Computed values

Within r2SCAN, Cu at the symmetric Σ5 (310)[001] tilt GB in Mo (bcc) (1.27 solute atoms per nm²) (remark: this method missed its lab check) is found to have a most negative segregation energy among the sites, from the most stable site in bulk Mo (negative = attractive) of -0.54 eV.